Calculated properties

Task: estimate the HSE06 hybrid DFT result for a Co substitutional on Si (CoSi) in 4H-SiC (ground-state structure at each charge state q) (remark: the spin is unsure; not checked against measurements).
Answer: shift of the defect formation energy on -1.5% hydrostatic volume change, q = -1, Fermi level pinned at the valence band maximum 82 meV, shift of the defect formation energy on +1.5% hydrostatic volume change, q = -1, Fermi level pinned at the valence band maximum -82 meV, change in defect formation energy at -2% biaxial strain in the (001) plane for charge state -1, with the Fermi level at the VBM 98 meV, change in defect formation energy at +2% biaxial strain in the (001) plane for charge state -1, with the Fermi level at the VBM -302 meV, formation energy at -1% strain under [100] uniaxial stress relative to the unstrained crystal, charge state -1, energetically most favourable orientation, Fermi level at the valence band maximum -45 meV and formation energy at +1% strain under [100] uniaxial stress relative to the unstrained crystal, charge state -1, energetically most favourable orientation, Fermi level at the valence band maximum -85 meV